Relaxed structures from a DFT study of these cases:
- a regular Si-Si bond with added F near the interface of SiO2 on Si0.75Ge0.25(001) strained to Si
- a regular Si-Si bond near the interface of SiO2 on Si0.75Ge0.25(001) strained to Si

They can include metastable forms and reference structures, such as a clean host or a free molecule. Learned potentials proposed many of the starting structures, and made any amorphous part.

A periodic cell (FGe20H6O69Si113, charge +2, net moment 1 μB), relaxed in r2SCAN:
209
Lattice="10.8886 0 0 0 10.8886 0 0.5327 0.1803 30.2467" pbc="T T T"
O 2.811 8.198 0.152
O 8.328 2.704 0.254
Si 4.398 4.122 0.615
Si 1.649 7.104 0.57
Si 3.938 9.32 0.6
Si 1.274 1.269 0.687
Si 7.245 1.561 0.739
Si 7.447 7.367 0.741
Si 9.131 9.102 0.721
Si 9.446 3.781 0.813
Si 2.81 5.419 1.846
Si 5.579 8.198 1.932
Si 2.825 0.036 1.959
Si 5.673 2.767 2.045
Si 8.315 5.519 1.964
Si 0.086 8.205 1.961
Si 8.289 10.844 2.092
Si 0.059 2.612 2.163
Si 4.201 6.776 3.246
Si 4.213 1.395 3.311
Si 1.502 4.07 3.309
Si 1.472 9.549 3.326
Si 6.994 4.142 3.383
Si 9.698 6.801 3.365
Si 6.85 9.543 3.396
Si 9.616 1.283 3.494
Si 2.87 2.749 4.709
Ge 5.53 5.444 4.746
Si 2.868 8.166 4.663
Si 8.294 8.178 4.713
Si 8.308 2.75 4.784
Ge 0.138 5.404 4.759
Ge 0.123 10.817 4.837
Ge 5.506 10.904 4.785
Ge 1.517 1.384 6.15
Si 4.186 4.065 6.147
Ge 1.533 6.819 6.128
Ge 6.944 6.83 6.145
Si 4.159 9.492 6.138
Ge 6.931 1.393 6.17
Si 9.663 4.053 6.177
Si 9.612 9.469 6.181
Si 5.542 2.741 7.55
Si 2.863 5.427 7.549
Si 8.302 5.42 7.532
Si 11.003 8.14 7.536
Si 5.543 8.183 7.541
Si 2.845 10.858 7.542
Si 11.013 2.716 7.569
Si 8.293 10.87 7.552
Si 4.188 1.361 8.879
Si 9.636 1.354 8.918
Si 1.509 4.056 8.913
Si 6.938 4.07 8.892
Si 4.204 6.806 8.907
Si 9.648 6.785 8.89
Si 1.484 9.488 8.89
Si 6.926 9.517 8.907
Si 2.887 2.719 10.287
Si 8.277 2.727 10.285
Ge 5.574 5.426 10.303
Ge 10.995 5.401 10.295
Si 8.296 8.143 10.253
Si 2.848 8.16 10.285
Ge 10.996 10.833 10.294
Ge 5.533 10.891 10.288
Ge 1.538 1.333 11.678
Ge 6.889 1.409 11.725
Si 4.221 4.054 11.706
Si 9.605 4.06 11.689
Ge 1.512 6.775 11.711
Ge 6.971 6.805 11.727
Si 4.195 9.501 11.676
Si 9.607 9.461 11.665
Si 10.992 2.696 12.983
Si 8.226 10.81 13.001
Si 2.917 5.4 13.101
Si 8.304 5.399 13.146
Si 10.945 8.104 13.052
Si 5.559 8.188 13.059
Si 2.887 10.834 13.102
Si 5.55 2.798 13.193
Si 9.601 1.298 14.252
Si 1.484 4.013 14.355
Si 4.259 6.833 14.443
Si 1.48 9.4 14.363
Si 4.268 1.309 14.515
Si 9.648 6.772 14.51
Si 6.917 9.504 14.451
Si 6.959 4.122 14.614
Si 10.988 10.828 15.543
Si 2.519 2.349 15.685
Si 8.4 2.629 15.769
Ge 11.092 5.383 15.82
Si 2.829 8.109 15.791
Si 8.337 8.231 15.826
Ge 5.653 10.901 15.948
Ge 5.723 5.727 15.97
O 1.172 1.181 16.137
Si 10.06 3.665 17.066
Si 3.968 9.665 17.092
Si 9.571 9.752 17.091
Si 7.401 1.102 17.232
Si 1.818 6.47 17.17
O 2.412 2.7 17.324
Ge 6.934 7.286 17.547
Si 0.862 2.156 17.551
O 2.914 5.336 17.634
H 2.994 10.632 17.679
O 8.494 10.849 17.656
Si 4.474 4.92 17.77
O 5.105 3.44 18.048
H 9.655 4.029 18.43
O 10.175 8.942 18.366
O 1.138 7.068 18.513
O 7.056 1.877 18.616
O 0.465 1.169 18.747
Si 5.329 8.734 18.678
O 7.499 4.484 19.002
Si 6.394 3.278 19.072
F 4.912 5.587 19.158
O 9.564 6.429 19.155
Si 10.671 7.626 19.193
Si 7.981 6.021 19.355
O 6.028 9.974 19.499
O 4.545 7.883 19.814
Si 11.013 1.251 20.359
O 5.866 3.172 20.571
O 9.425 1.24 20.71
O 11.044 8.13 20.677
O 0.758 2.66 20.796
O 7.747 6.271 20.943
O 4.654 0.866 20.991
Si 5.697 10.524 21.004
O 0.756 10.778 20.973
O 3.297 3.088 21.158
Si 4.726 2.421 21.439
Si 4.541 7.837 21.437
O 7.084 0.187 21.59
O 1.631 5.066 21.596
Si 10.943 9.451 21.616
Si 1.824 3.444 21.735
Si 8.656 0.334 21.84
O 3.037 7.418 21.849
O 9.361 9.764 21.806
O 5.038 9.324 21.883
O 5.523 6.751 22.102
Si 6.989 6.139 22.38
Si 2.344 6.149 22.58
O 6.942 4.592 22.86
O 5.185 2.583 22.978
O 0.763 9.176 23.027
O 1.546 2.88 23.216
O 8.836 0.999 23.293
O 3.492 5.297 23.342
O 7.68 6.995 23.569
O 1.32 6.699 23.694
Si 6.191 3.528 23.831
H 1.958 3.282 23.988
Si 0.637 8.073 24.202
O 9.987 7.758 24.476
O 7.211 2.572 24.634
Si 8.103 1.223 24.713
O 5.33 4.37 24.915
Si 3.915 5.138 24.886
Si 8.549 7.232 24.917
O 7.188 10.811 25.096
O 2.728 4.219 25.516
O 1.318 8.63 25.538
O 4.032 6.587 25.577
O 8.688 5.825 25.73
O 9.288 1.444 25.789
O 7.923 8.374 25.889
O 5.412 8.859 25.934
Si 6.864 9.58 26.113
H 2.798 10.621 26.067
O 0.735 2.707 26.373
Si 4.526 7.693 26.652
Si 2.125 9.462 26.662
Si 2.012 3.588 26.819
Si 10.139 2.26 26.88
O 9.344 3.637 27.225
Si 8.945 5.213 27.207
O 3.233 8.434 27.291
O 3.092 2.646 27.566
O 6.913 10.223 27.612
O 5.258 4.192 27.656
O 1.607 4.81 27.79
O 5.387 6.878 27.774
O 1.089 9.991 27.796
O 10.155 6.062 27.913
O 5.354 1.481 27.971
O 10.349 1.232 28.13
O 7.583 5.385 28.058
Si 4.542 2.851 28.237
Si 6.002 5.482 28.321
Si 6.143 0.257 28.688
Si 0.559 5.558 28.755
Si 11.004 10.791 28.798
O 9.888 9.762 29.399
O 1.365 6.755 29.495
O 5.103 10.21 29.518
H 7.697 7.311 29.556
O 7.214 0.943 29.689
O 4.391 3.139 29.834
O 10.906 4.486 29.836
H 2.328 2.374 29.926
O 5.754 5.389 29.937
O 0.916 0.33 30.142

A periodic cell (FGe20H6O69Si113, charge +2, net moment 1 μB), relaxed in r2SCAN:
209
Lattice="10.8886 0 0 0 10.8886 0 0.5327 0.1803 30.2467" pbc="T T T"
O 2.82 8.199 0.148
O 8.334 2.712 0.242
Si 4.408 4.124 0.62
Si 1.659 7.109 0.577
Si 3.943 9.322 0.606
Si 1.283 1.276 0.688
Si 7.255 1.57 0.744
Si 7.454 7.375 0.736
Si 9.14 9.105 0.724
Si 9.452 3.781 0.817
Si 2.817 5.421 1.839
Si 5.585 8.202 1.925
Si 2.833 0.043 1.952
Si 5.686 2.775 2.042
Si 8.324 5.526 1.952
Si 0.096 8.212 1.955
Si 8.297 10.852 2.085
Si 0.057 2.61 2.161
Si 4.208 6.78 3.242
Si 4.22 1.402 3.3
Si 1.502 4.074 3.297
Si 1.478 9.561 3.322
Si 7.005 4.153 3.379
Si 9.703 6.809 3.354
Si 6.853 9.551 3.385
Si 9.62 1.284 3.499
Si 2.875 8.176 4.644
Si 2.874 2.753 4.684
Ge 0.141 5.412 4.741
Ge 5.538 5.451 4.734
Si 8.299 8.188 4.691
Si 8.316 2.761 4.771
Ge 0.132 10.826 4.831
Ge 5.509 10.911 4.769
Ge 1.531 1.398 6.141
Si 4.187 4.064 6.12
Ge 1.536 6.832 6.106
Ge 6.952 6.843 6.129
Si 4.163 9.501 6.125
Ge 6.932 1.405 6.151
Si 9.668 4.067 6.165
Si 9.613 9.477 6.163
Si 0.133 2.735 7.548
Si 5.538 2.748 7.52
Si 2.866 5.43 7.506
Si 8.308 5.437 7.514
Si 5.552 8.195 7.517
Si 11.002 8.151 7.509
Si 2.854 10.869 7.525
Si 8.295 10.882 7.521
Si 4.204 1.366 8.867
Si 9.638 1.368 8.881
Si 1.517 4.081 8.89
Si 6.927 4.082 8.856
Si 4.206 6.801 8.861
Si 9.656 6.803 8.877
Si 1.479 9.503 8.862
Si 6.935 9.532 8.884
Si 2.892 2.737 10.247
Si 8.27 2.741 10.229
Si 2.846 8.148 10.215
Si 8.306 8.17 10.233
Ge 5.574 5.44 10.271
Ge 11.006 5.428 10.282
Ge 5.551 10.895 10.275
Ge 10.988 10.853 10.261
Ge 1.537 1.357 11.633
Si 9.585 4.076 11.623
Si 4.189 9.459 11.603
Ge 6.931 1.415 11.703
Si 4.225 4.064 11.672
Ge 1.52 6.822 11.705
Ge 6.974 6.826 11.689
Si 9.613 9.491 11.658
Si 10.973 2.73 12.933
Si 5.563 8.199 13.022
Si 2.89 10.81 13
Si 8.265 10.84 13.029
Si 5.569 2.799 13.134
Si 2.926 5.42 13.064
Si 8.33 5.449 13.091
Si 10.963 8.173 13.063
Si 9.673 1.323 14.292
Si 1.387 4.129 14.288
Si 4.271 1.255 14.367
Si 4.275 6.826 14.428
Si 1.484 9.494 14.394
Si 6.888 9.535 14.436
Si 7.01 4.123 14.528
Si 9.632 6.847 14.495
Si 2.208 2.086 14.956
Si 8.434 2.677 15.736
Si 2.845 8.142 15.741
Si 11.036 10.914 15.704
Ge 11.054 5.467 15.827
Ge 5.902 5.797 15.845
Si 8.306 8.285 15.832
Ge 5.585 10.914 15.919
O 1.315 1.325 16.321
F 3.955 3.782 16.265
Si 7.272 1.234 17.145
Si 10.063 3.73 17.069
Si 3.957 9.631 17.12
Si 1.756 6.62 17.15
Si 9.451 9.877 17.185
Ge 6.938 7.244 17.569
O 8.354 0.109 17.678
Si 0.917 2.314 17.692
Si 3.487 4.099 17.763
O 2.852 5.568 17.782
H 2.98 10.565 17.754
O 2.359 2.973 18.088
O 6.681 2.115 18.38
H 9.577 4.109 18.405
O 1.026 7.332 18.406
O 9.939 9.066 18.514
O 4.843 4.035 18.595
Si 5.312 8.617 18.671
O 0.365 1.229 18.751
O 7.436 4.546 19.15
Si 6.245 3.444 19.191
O 9.555 6.475 19.198
Si 10.584 7.74 19.221
Si 7.98 6.07 19.438
O 5.911 9.906 19.495
O 4.738 7.561 19.785
Si 10.96 1.238 20.37
O 9.371 1.198 20.716
O 5.916 3.043 20.695
O 11.027 8.153 20.709
O 0.732 2.615 20.859
O 7.765 6.34 21.023
Si 5.652 10.424 21.023
O 0.738 10.774 20.964
O 4.637 0.784 21.121
O 3.307 3.011 21.239
Si 4.564 7.673 21.408
Si 4.734 2.342 21.556
O 1.613 4.983 21.613
O 7.07 10.922 21.575
O 3.033 7.293 21.744
Si 10.958 9.464 21.666
Si 1.819 3.369 21.794
O 4.982 9.185 21.829
Si 8.619 0.305 21.869
O 9.387 9.771 21.924
O 5.511 6.635 22.186
Si 7.012 6.112 22.457
Si 2.326 6.088 22.567
O 7.006 4.552 22.902
O 0.827 9.183 23.048
O 5.199 2.554 23.084
O 8.733 1.063 23.277
O 1.544 2.821 23.279
O 3.47 5.262 23.356
O 7.666 6.996 23.636
O 1.313 6.689 23.659
Si 6.215 3.531 23.898
H 1.973 3.22 24.045
Si 0.659 8.061 24.206
O 9.999 7.772 24.455
Si 8.095 1.234 24.75
O 7.206 2.589 24.751
O 5.355 4.433 24.927
Si 3.912 5.149 24.9
Si 8.579 7.24 24.954
O 7.204 10.805 25.119
O 2.753 4.206 25.539
O 4.004 6.609 25.569
O 1.343 8.572 25.556
O 8.734 5.827 25.745
O 9.329 1.432 25.771
O 7.969 8.383 25.931
O 5.447 8.842 25.929
H 2.78 10.607 26.029
Si 6.888 9.573 26.139
O 0.754 2.705 26.38
Si 4.539 7.695 26.65
Si 2.134 9.452 26.661
Si 2.029 3.581 26.841
Si 10.158 2.252 26.882
O 9.356 3.625 27.222
Si 8.964 5.202 27.222
O 3.265 8.457 27.3
O 3.102 2.632 27.583
O 6.925 10.216 27.632
O 5.266 4.179 27.655
O 1.624 4.81 27.8
O 5.397 6.861 27.756
O 1.092 9.986 27.782
O 10.168 6.051 27.932
O 5.367 1.474 27.968
O 10.359 1.224 28.127
O 7.592 5.374 28.052
Si 4.555 2.841 28.248
Si 6.011 5.47 28.32
Si 6.151 0.257 28.703
Si 0.577 5.554 28.771
Si 11.017 10.785 28.799
O 9.902 9.76 29.398
O 1.377 6.759 29.498
H 7.703 7.323 29.549
O 5.106 10.212 29.522
O 7.22 0.948 29.694
O 4.409 3.132 29.842
O 10.93 4.476 29.845
H 2.331 2.392 29.935
O 5.76 5.388 29.932
O 0.944 0.329 30.128

A periodic cell (FGe20H6O69Si113, charge +1), relaxed in r2SCAN:
209
Lattice="10.8886 0 0 0 10.8886 0 0.5327 0.1803 30.2467" pbc="T T T"
O 2.813 8.185 0.143
O 8.331 2.699 0.253
Si 1.657 7.097 0.6
Si 3.936 9.306 0.612
Si 1.256 1.255 0.717
Si 4.381 4.102 0.672
Si 7.436 7.347 0.739
Si 9.121 9.073 0.718
Si 7.246 1.565 0.769
Si 9.448 3.756 0.855
Si 2.787 5.402 1.85
Si 0.072 8.181 1.948
Si 5.566 8.171 1.922
Si 2.813 0.013 1.953
Si 8.302 5.498 1.952
Si 5.664 2.739 2.056
Si 8.274 10.818 2.07
Si 0.04 2.581 2.194
Si 4.183 6.747 3.243
Si 4.196 1.367 3.309
Si 1.482 4.052 3.313
Si 1.448 9.524 3.319
Si 6.98 4.119 3.382
Si 9.68 6.777 3.353
Si 6.832 9.52 3.381
Si 9.593 1.232 3.502
Si 2.837 8.132 4.625
Si 2.85 2.721 4.681
Ge 0.105 5.375 4.741
Ge 5.493 5.394 4.715
Si 8.265 8.146 4.678
Si 8.281 2.708 4.752
Ge 0.093 10.77 4.82
Ge 5.478 10.864 4.763
Ge 1.489 1.356 6.103
Ge 6.898 1.36 6.145
Si 4.152 4.022 6.135
Si 9.626 4.012 6.143
Ge 1.503 6.793 6.102
Ge 6.901 6.786 6.089
Si 4.118 9.453 6.104
Si 9.574 9.425 6.162
Si 5.501 2.687 7.521
Si 10.976 2.667 7.506
Si 2.818 5.387 7.508
Si 8.242 5.372 7.461
Si 5.497 8.121 7.468
Si 10.958 8.095 7.5
Si 2.796 10.824 7.478
Si 8.247 10.825 7.511
Si 4.14 1.292 8.834
Si 6.899 4.025 8.848
Si 9.577 6.725 8.819
Si 6.869 9.439 8.832
Si 1.427 9.477 8.834
Si 9.605 1.311 8.861
Si 1.451 4.009 8.853
Si 4.159 6.769 8.86
Si 2.83 2.668 10.202
Si 8.246 2.667 10.216
Ge 10.879 5.314 10.205
Ge 5.534 5.386 10.241
Si 2.781 8.139 10.197
Si 8.247 8.093 10.18
Ge 5.451 10.752 10.207
Ge 10.939 10.8 10.258
Ge 1.362 6.769 11.53
Ge 1.487 1.312 11.625
Ge 6.863 1.254 11.555
Si 4.165 4.002 11.601
Si 9.537 9.407 11.612
Si 9.545 3.982 11.672
Ge 6.942 6.766 11.672
Si 4.101 9.422 11.664
Si 2.746 5.401 12.841
Si 5.52 2.606 12.943
Si 10.951 2.64 12.976
Si 10.855 8.045 12.986
Si 5.498 8.091 13.023
Si 8.169 10.738 12.96
Si 8.244 5.353 13.113
Si 2.79 10.799 13.058
Si 9.575 1.195 14.221
Si 1.435 4.078 14.229
Si 4.105 6.67 14.259
Si 1.351 9.374 14.293
Si 4.164 1.323 14.378
Si 6.882 3.891 14.368
Si 6.775 9.487 14.431
Si 9.607 6.717 14.515
Ge 4.893 4.686 15.41
Si 3.07 3.045 15.532
Si 8.405 2.61 15.649
Si 2.825 8.127 15.606
Si 10.86 10.708 15.615
Ge 0.295 5.425 15.841
Si 8.161 8.127 15.801
Ge 5.549 0.101 15.896
O 1.035 0.864 16.307
Si 10.125 3.613 16.919
Si 3.828 9.721 16.984
O 2.471 2.785 17.088
Si 9.31 9.722 17.143
Si 7.303 1.245 17.173
Si 1.955 6.653 17.161
Si 0.981 2.106 17.348
Ge 6.458 7.38 17.323
Si 4.856 5.502 17.535
H 2.771 10.596 17.547
O 8.306 10.92 17.691
O 3.289 5.915 17.82
H 9.635 3.965 18.263
O 6.876 2.247 18.409
O 1.181 7.361 18.403
O 9.925 8.948 18.456
Si 5.167 8.875 18.629
O 5.4 4.498 18.68
O 0.666 1.421 18.791
Si 10.761 7.786 19.229
Si 6.56 3.557 19.309
F 7.402 7.021 19.342
O 9.844 6.435 19.4
O 5.814 10.145 19.421
O 7.878 4.514 19.518
O 4.709 7.787 19.77
Si 8.439 5.944 19.994
Si 11.143 1.441 20.359
O 9.538 1.383 20.685
O 6.024 3.071 20.731
O 11.235 8.357 20.657
O 0.824 2.839 20.897
Si 5.761 10.562 20.994
O 0.878 10.979 21.036
O 4.686 0.847 21.23
O 3.417 3.129 21.237
O 7.211 0.229 21.365
Si 4.8 7.776 21.396
Si 4.81 2.421 21.583
O 1.815 5.17 21.639
O 8.375 6.153 21.571
Si 11.077 9.635 21.646
Si 8.738 0.462 21.776
Si 1.95 3.545 21.804
O 5.316 9.251 21.844
O 9.487 9.915 21.817
O 5.839 6.658 21.929
O 3.31 7.441 21.908
Si 2.526 6.229 22.638
Si 7.171 6.115 22.674
O 5.225 2.604 23.13
O 7.022 4.577 23.127
O 0.829 9.285 23.077
O 8.749 1.13 23.242
O 1.662 2.996 23.286
O 3.64 5.36 23.433
O 1.464 6.822 23.687
O 7.551 7.076 23.904
Si 6.215 3.505 24.036
H 2.063 3.389 24.07
Si 0.69 8.138 24.214
O 10.035 7.742 24.425
Si 8.142 1.208 24.739
O 7.2 2.522 24.839
Si 3.954 5.16 25
O 5.341 4.35 25.094
Si 8.649 7.28 25.087
O 7.3 10.743 25.09
O 2.719 4.262 25.551
O 1.315 8.657 25.592
O 4.065 6.607 25.678
O 9.381 1.413 25.75
O 8.814 5.844 25.823
O 5.564 8.799 25.972
H 2.787 10.667 26.049
O 8.131 8.436 26.098
Si 6.979 9.579 26.19
O 0.752 2.706 26.383
Si 4.601 7.72 26.725
Si 2.157 9.506 26.687
Si 10.167 2.235 26.893
Si 2.01 3.596 26.85
O 9.351 3.598 27.246
Si 8.967 5.176 27.291
O 3.316 8.524 27.294
O 3.09 2.648 27.575
O 6.941 10.292 27.64
O 5.214 4.219 27.721
O 1.593 4.812 27.811
O 1.141 10.014 27.838
O 5.414 6.897 27.869
O 5.335 1.496 27.996
O 10.137 6.023 28.044
O 10.357 1.203 28.131
O 7.568 5.336 28.069
Si 4.522 2.86 28.286
Si 6.001 5.476 28.397
Si 6.133 0.283 28.726
Si 0.576 5.532 28.832
Si 11.005 10.771 28.83
O 9.891 9.723 29.382
O 1.387 6.747 29.511
O 5.106 10.202 29.523
H 7.685 7.301 29.55
O 7.202 0.974 29.704
H 2.288 2.341 29.927
O 4.355 3.133 29.874
O 10.972 4.435 29.903
O 5.771 5.361 30.003
O 0.872 0.318 30.187

A periodic cell (FGe20H6O69Si113, charge +2, net moment 1 μB), relaxed in HSE06:
209
Lattice="10.8886 0 0 0 10.8886 0 0.5327 0.1803 30.2467" pbc="T T T"
O 2.826 8.187 0.177
O 8.328 2.709 0.274
Si 4.412 4.126 0.644
Si 1.668 7.096 0.61
Si 3.946 9.31 0.637
Si 1.286 1.268 0.717
Si 7.253 1.564 0.772
Si 7.464 7.372 0.779
Si 9.152 9.102 0.759
Si 9.446 3.773 0.85
Si 2.825 5.418 1.861
Si 5.588 8.196 1.949
Si 2.826 0.023 1.974
Si 8.325 5.517 1.98
Si 0.101 8.197 1.974
Si 5.682 2.766 2.055
Si 8.294 10.846 2.102
Si 0.055 2.6 2.181
Si 4.212 1.395 3.317
Si 1.507 4.064 3.314
Si 4.211 6.774 3.266
Si 1.476 9.543 3.348
Si 7.002 4.143 3.399
Si 9.703 6.8 3.376
Si 6.856 9.544 3.405
Si 9.618 1.273 3.52
Si 2.874 2.747 4.698
Ge 5.536 5.437 4.743
Si 2.875 8.164 4.654
Si 8.298 8.179 4.699
Si 8.314 2.749 4.776
Ge 0.14 5.399 4.751
Ge 0.126 10.812 4.839
Ge 5.503 10.901 4.778
Ge 1.522 1.389 6.149
Si 4.184 4.061 6.138
Ge 1.534 6.821 6.118
Ge 6.947 6.834 6.139
Si 4.156 9.49 6.136
Ge 6.927 1.398 6.16
Si 9.662 4.053 6.174
Si 9.607 9.466 6.177
Si 5.535 2.74 7.526
Si 2.865 5.424 7.517
Si 8.302 5.422 7.514
Si 10.996 8.138 7.511
Si 5.543 8.185 7.522
Si 2.843 10.857 7.525
Si 8.287 10.87 7.525
Si 11.012 2.72 7.551
Si 4.188 1.361 8.859
Si 9.625 1.358 8.888
Si 1.514 4.063 8.885
Si 6.925 4.071 8.864
Si 4.196 6.803 8.878
Si 9.646 6.789 8.872
Si 1.47 9.489 8.864
Si 6.923 9.523 8.885
Si 2.883 2.721 10.247
Si 8.265 2.731 10.24
Si 2.837 8.156 10.237
Si 8.291 8.152 10.218
Ge 5.561 5.424 10.269
Ge 11.009 5.413 10.26
Ge 10.974 10.833 10.256
Ge 5.533 10.895 10.264
Ge 1.519 1.34 11.627
Si 9.599 4.072 11.619
Si 4.175 9.494 11.622
Si 9.59 9.47 11.643
Ge 6.895 1.412 11.704
Si 4.209 4.048 11.674
Ge 1.51 6.795 11.698
Ge 6.955 6.819 11.68
Si 10.95 2.69 12.915
Si 10.936 8.137 13.033
Si 5.533 8.191 13.008
Si 2.845 10.811 13.03
Si 8.22 10.809 12.995
Si 2.913 5.399 13.068
Si 8.316 5.423 13.061
Si 5.538 2.794 13.155
Si 9.617 1.293 14.239
Si 1.401 4.039 14.271
Si 4.231 1.252 14.416
Si 4.273 6.819 14.411
Si 1.455 9.434 14.368
Si 6.868 9.507 14.416
Si 6.993 4.144 14.511
Si 9.607 6.816 14.461
Si 2.458 2.333 15.49
Si 10.976 10.858 15.603
Si 8.384 2.643 15.69
Si 2.831 8.109 15.729
Ge 11.043 5.421 15.765
Ge 5.916 5.836 15.842
Si 8.3 8.267 15.8
Ge 5.572 10.87 15.918
F 4.021 3.928 15.993
O 1.207 1.261 16.221
Si 9.988 3.729 17.024
Si 7.276 1.188 17.131
Si 1.718 6.579 17.113
Si 3.932 9.597 17.118
Si 9.452 9.842 17.119
O 2.443 2.841 17.355
Si 3.564 4.12 17.528
Si 0.793 2.242 17.564
Ge 6.947 7.281 17.552
O 8.377 10.969 17.642
H 2.958 10.544 17.736
O 2.789 5.471 17.757
O 6.747 2.068 18.396
O 4.821 3.85 18.423
H 9.562 4.075 18.389
O 1.015 7.253 18.396
O 9.974 9.032 18.432
Si 5.308 8.617 18.67
O 0.49 1.277 18.786
Si 6.25 3.412 19.128
O 7.385 4.564 19.065
O 9.535 6.468 19.192
Si 10.579 7.72 19.188
Si 7.954 6.075 19.413
O 5.897 9.924 19.466
O 4.766 7.568 19.803
Si 10.993 1.274 20.4
O 5.858 3.114 20.634
O 9.4 1.231 20.704
O 11.035 8.179 20.657
O 0.733 2.66 20.888
O 7.743 6.292 21
Si 5.655 10.459 20.986
O 0.75 10.797 20.964
O 4.641 0.821 21.06
O 3.285 3.029 21.222
Si 4.591 7.708 21.425
Si 4.72 2.371 21.519
O 7.078 10.971 21.509
O 1.624 5.019 21.649
Si 10.951 9.474 21.629
Si 8.624 0.321 21.835
Si 1.823 3.408 21.827
O 3.066 7.315 21.761
O 4.99 9.234 21.811
O 9.377 9.78 21.844
O 5.549 6.703 22.224
Si 7.032 6.117 22.463
Si 2.351 6.123 22.595
O 6.981 4.562 22.907
O 5.203 2.558 23.036
O 0.794 9.194 23.018
O 8.735 1.028 23.264
O 1.566 2.842 23.301
O 3.483 5.283 23.376
O 7.747 6.977 23.618
O 1.342 6.738 23.675
Si 6.204 3.519 23.887
H 1.956 3.254 24.08
Si 0.674 8.107 24.213
O 10.03 7.794 24.507
Si 8.101 1.221 24.74
O 7.201 2.566 24.706
O 5.33 4.38 24.931
Si 3.912 5.14 24.924
Si 8.607 7.243 24.971
O 7.213 10.802 25.131
O 2.73 4.22 25.548
O 1.388 8.672 25.516
O 4.039 6.593 25.589
O 9.338 1.453 25.741
O 8.756 5.838 25.766
O 7.962 8.385 25.92
O 5.449 8.837 25.954
H 2.839 10.649 26.125
Si 6.887 9.575 26.157
O 0.759 2.699 26.399
Si 4.548 7.685 26.675
Si 2.158 9.478 26.689
Si 10.158 2.246 26.881
Si 2.028 3.581 26.861
O 9.357 3.62 27.218
Si 8.976 5.199 27.241
O 3.26 8.437 27.3
O 3.119 2.644 27.583
O 6.916 10.222 27.644
O 5.289 4.172 27.673
O 1.618 4.796 27.826
O 5.401 6.852 27.779
O 1.089 9.973 27.796
O 5.36 1.469 28.005
O 10.18 6.035 27.956
O 10.34 1.193 28.102
O 7.601 5.377 28.058
Si 4.563 2.845 28.271
Si 6.023 5.464 28.345
Si 6.151 0.253 28.734
Si 0.58 5.54 28.808
Si 11.013 10.779 28.81
O 9.914 9.754 29.43
O 1.388 6.734 29.533
H 7.72 7.313 29.593
O 5.117 10.201 29.555
O 7.221 0.945 29.717
O 4.4 3.152 29.853
O 10.922 4.468 29.875
H 2.372 2.389 29.991
O 5.774 5.379 29.951
O 0.944 0.358 30.116
